With r²SCAN+rVV10 with HSE06 band edges, we obtain for KF(100) [Fm-3m] on Bi2TeO5(100) [Aem2] a valence band discontinuity ΔEv (positive if higher in KF) of -2.45 eV and a conduction band discontinuity ΔEc (positive if higher in KF) of 2.86 eV.

Calculations on Bi2MgO6(101) [P42/mnm] covered by Pt(111) [Fm-3m], fit 2 with r²SCAN+rVV10 (remark: this method failed a lab check: work of separation) yield a W_sep of 2.57 J/m2.

Calculations on the (131) orthorhombic Cr5B6 surface (space group Cmmm, orthorhombic) (no spin) with DFT-PBEsol yield a surface energy of 2.77 J/m2.

Calculations on I4/mmm Gd2BiO2(001) on Fm-3m RbF(100) with r²SCAN+rVV10 yield a closest atomic contact across the interface of 2.28 Å and an interface dipole potential of 4.09 eV.

Calculations on CdP2(100) [Pna21] covered by LiCl(100) [Fm-3m] with r²SCAN+rVV10 yield a W_sep of 0.284 J/m2, a closest atomic contact across the interface of 2.62 Å and an interface dipole potential of -0.589 eV.

Calculations on GaAs0.5Sb0.5/AlAs on In0.0125Al0.9875As(001) with HSE06 + SOC yield a conduction band discontinuity ΔEc (positive if higher in AlAs) of -0.116 eV, a valence band discontinuity ΔEv (positive if higher in GaAs0.5Sb0.5) of 1.24 eV, a calculated Eg(GaAs0.5Sb0.5) of 0.863 eV and a calculated Eg(AlAs) of 1.98 eV.

Calculations on the 2D heterostructure SiH/HfNBr with r²SCAN+rVV10 yield a binding energy between the layers of 8.83 meV/Å^2, an interlayer separation of 2.69 Å and an interface dipole energy of 0.0409 eV.

With r²SCAN+rVV10, we obtain for SrZnF4(101) [I41/a] covered by TiSi2(001) [Cmcm] a closest atomic contact across the interface of 1.71 Å and an interface dipole potential of 0.261 eV.

With r²SCAN+rVV10, we obtain for AgI(110) [F-43m] covered by GaSe(0001) [P-6m2] a W_sep of 0.153 J/m2, a closest atomic contact across the interface of 3.77 Å and an interface dipole potential of 0.0272 eV.

With r²SCAN+rVV10 with HSE06 band edges, we obtain for CdF2(111) [Fm-3m] on AlP(111)B [F-43m], fit 3 a valence band discontinuity ΔEv (positive if higher in CdF2) of -4.29 eV and a conduction band discontinuity ΔEc (positive if higher in CdF2) of -1.33 eV.

Calculations on P-3m1 CaO2H2(0001) on R-3m Ca2Pt3O8(0001) with r²SCAN+rVV10 yield a W_sep of 0.929 J/m2, a closest atomic contact across the interface of 1.93 Å and an interface dipole potential of -0.832 eV.

Calculations on NaBr(100) [Fm-3m] on SrH2(011) [Pnma] with r²SCAN+rVV10 with HSE06 band edges yield a valence band discontinuity ΔEv (positive if higher in NaBr) of -1.14 eV and a conduction band discontinuity ΔEc (positive if higher in NaBr) of -0.0157 eV.